Simulation summary

compound & symmetry & case & method & remark & result \\
\hline
La2RhSe & R-3m & (11-20) surface, 6.2 Å film & HSEsol+SOC & doubtful: it includes the strain energy of another functional's geometry & surface energy 1.10 J/m2 \\
tetragonal Rh-Pd compound Rh₈Pd & I4/mmm & - & r²SCAN & - & formation energy 0.03 eV/atom \\
monoclinic YRuO₄ (yttrium ruthenium oxide) & P2₁/c & - & optB88-vdW & - & density of states within about 0.4 eV of the Fermi level 0.580 states/eV per atom \\
tetragonal La₅In₂As (lanthanum indium arsenide) & I4/mcm & - & GGA-PBEsol & - & density of states within about 0.4 eV of the Fermi level 0.973 states/eV per atom \\
monoclinic Rb₂CaZn₂Se₄ (rubidium calcium zinc selenide) & C2/m & - & HSE06 & - & computed smallest direct gap 2.774 eV \\
TlSe-type TlInTe2 & I4/mcm & (101) surface, 8.1 Å film & LDA & doubtful: it includes the strain energy of another functional's geometry & surface energy 0.48 J/m2 \\
MgTi2Pt2 & P4/mbm & (100) surface, 11.3 Å film & GGA-PBEsol & - & work function 4.12 eV \\
tetragonal CGe₃Si₄ & P-4m2 & As_Ge (site 1 of 2), 1 in 12 & BEEF-vdW & doubtful: it includes the strain energy of another functional's geometry & substitution energy 0.10 eV \\